DFT results

NbVO<sub>4</sub> in Pbcn | SCAN (remark: doubtful: it includes the strain energy of another functional's geometry) | relative energy vs. the Pc polymorph: -6.92 meV per atom
hafnium zirconate (HfZrO<sub>4</sub>) in I4<sub>1</sub>/a | PBE | relative energy vs. the Pc polymorph: 45.69 meV per atom
fergusonite lutetium orthotantalate in C2/c | RPBE | relative energy vs. the Pc polymorph: -27.14 meV per atom
ZnMgO<sub>2</sub> in R-3m | LDA (remark: doubtful: it includes the strain energy of another functional's geometry) | relative energy vs. the Pc polymorph: -8.12 meV per atom
hafnium titanate (HfTiO<sub>4</sub>) in Cmmm | SevenNet-l3i5 (machine-learned potential) | relative energy vs. the Pc polymorph: 29.71 meV per atom